First-principles data

Within r2SCAN, Gd4Zn5Ge6 [Cmc21] is found to have a Gd 5d electron count per atom (filled states) of 2.3, a DOS-weighted average of E − EF over occupied Gd 5d states of -3.03 eV, a Gd 4f electron count per atom (filled states) of 7.1, a DOS-weighted average of E − EF over occupied Gd 4f states of -5.68 eV, a Zn 3d electron count per atom (filled states) of 9.9 and a DOS-weighted average of E − EF over occupied Zn 3d states of -7.92 eV.
orthorhombic Cs2MnO4 [Pnma, no. 62] was studied in r2SCAN+U, where its Cs 5p electron count per atom (filled states) equals 5.9, its centroid of the occupied Cs 5p PDOS (E_VBM = 0) equals -7.61 eV, its Mn 3d electron count per atom (filled states) equals 4.8, its centroid of the occupied Mn 3d PDOS (E_VBM = 0) equals -5.05 eV, its O 2p electron count per atom (filled states) equals 4.8 and its centroid of the occupied O 2p PDOS (E_VBM = 0) equals -3.21 eV.